Computed values

## first transition state in the aqueous oxidation of the Si-Ge bond of Si(GeH3)(OH)2-GeH3 (a cluster model of SiGe) by peracetic acid with HF, 3 further explicit waters, etchant at 1 mol/L, its parts already together, multistep oxidation; at this point: Si-O forms and H transfer
ωB97M-V/SMD//B3LYP-D4 results
Si-Ge Wiberg bond order (bond to the leaving group): 0.92
intrinsic atomic orbital charge on the central Si: 1.13 e
intrinsic atomic orbital charge on the leaving Ge: 0.18 e
Si-O Wiberg bond order (forming bond): 0.23

## intermediate in the aqueous oxidation of the Si-Ge bond of Si(GeH3)3-GeH3 (a cluster model of SiGe) by H2O2, 3 further explicit waters, etchant at 1 mol/L, multistep oxidation; at this point: adduct
ωB97M-V/SMD//B3LYP-D4 results
Si-Ge Wiberg bond order (bond to the leaving group): 0.75
intrinsic atomic orbital charge on the central Si: 0.29 e
intrinsic atomic orbital charge on the leaving Ge: 0.01 e
Si-O Wiberg bond order (new bond): 0.31

## third transition state for cleavage of the Si–Ge bond in the SiGe cluster model Si(GeH3)3-GeH3 by HF2⁻ in aqueous solution, 3 further explicit waters, etchant at 1 mol/L, associative path; at this point: H transfer
ωB97M-V/SMD//B3LYP-D4 results
Si-Ge Wiberg bond order (bond to the leaving group): 0.04
intrinsic atomic orbital charge on the central Si: 0.61 e
intrinsic atomic orbital charge on the leaving Ge: -0.10 e

## transition state 2 of the SiF3-GeH3 + HF2⁻ reaction in aqueous solution (Si–Ge scission, cluster model of SiGe), 3 further explicit waters, etchant at 1 mol/L, associative path; at this point: Si-F forms and H transfer
ωB97M-V/SMD//B3LYP-D4 results
Si-Ge Wiberg bond order (bond to the leaving group): 0.85
intrinsic atomic orbital charge on the central Si: 1.72 e
intrinsic atomic orbital charge on the leaving Ge: 0.09 e
Si-F Wiberg bond order (forming bond): 0.15